Computed values

1. an extra P atom in amorphous Cu50Zr50, relaxed from the largest voids, mean over sites: r²SCAN (remark: a learned potential made the glass) Bader charge of P at the transition state of the easiest hop -1.56 e, P Bader volume in the transition state for the lowest-barrier migration hop 20.5 Å³, on-site magnetic moment of phosphorus at the saddle point of the lowest-activation-energy hop 0 μ_B, nearest-neighbor distance of P at the saddle point of the lowest-barrier hop 2.35 angstrom